DFT results

reaction MoOF4(g) + 1/2 (CH3)2NNH2(g) → Mo(s) + CO(g) + 1/2 N2(g) + 4 HF(g) by optB88-vdW//rev-vdW-DF2 (remark: this method missed its lab check, putting depositions too far uphill) -> electronic reaction energy 3.37 eV, reaction free energy with each gas at 1 bar (200 °C) 0.45 eV, reaction free energy with each gas at 1 bar (300 °C) -0.11 eV, reaction free energy with each gas at 1 bar (400 °C) -0.67 eV
reaction Ru(dmbd)(CO)3(g) + 6 (CH3)2NNH2(g) → Ru(s) + 6 CH3NCH2(g) + 6 HCN(g) + 3 CO(g) + 11 H2(g), dmbd: 2,3-dimethylbutadiene by rev-vdW-DF2 (remark: this method missed its lab check, putting depositions too far uphill) -> electronic reaction energy 14.61 eV, reaction free energy with each gas at 1 bar (200 °C) -1.71 eV, reaction free energy with each gas at 1 bar (300 °C) -4.42 eV, reaction free energy with each gas at 1 bar (400 °C) -7.16 eV
reaction Rh(cod)Cp(g) + 29 N2O(g) → Rh(s) + 13 CO2(g) + 11/2 H2(g) + 29 N2(g) + 3 H2O(g), cod: 1,5-cyclooctadiene by RPBE//rev-vdW-DF2 (remark: this method missed its lab check, putting depositions too far uphill) -> electronic reaction energy -69.50 eV, reaction free energy with each gas at 1 bar (200 °C) -86.02 eV, reaction free energy with each gas at 1 bar (300 °C) -88.99 eV, reaction free energy with each gas at 1 bar (400 °C) -92.02 eV